r²SCAN gives rhombohedral Na4Ce3YS8 (sodium cerium yttrium sulfide) (space group R-3m) an energy separation to the next valence band of the same spin of 0.00 eV and an energy separation between the spin-up and spin-down valence-band maxima of 2.05 eV.
r²SCAN+U gives monoclinic Bi5V2O12 (bismuth vanadium oxide) (space group C2) an energy separation to the next valence band of the same spin of 0.28 eV.